DFT results

delta′-Ti₂N by HSE12s → DOS within ~0.4 eV of EF 0.334 states/eV per atom
La₂Rh₃ZnP₄ (space group P4̄m2, No. 115) by GGA-PBEsol → DOS within ~0.4 eV of EF 0.363 states/eV per atom
Ta₄V₄Pd (space group Cm, No. 8) by HSE03 → DOS within ~0.4 eV of EF 0.764 states/eV per atom
BaZnIn₃ (space group I4mm, No. 107), Mg_{Zn} defect, 1 in 5 by WC → DOS within ~0.4 eV of EF 0.376 states/eV per atom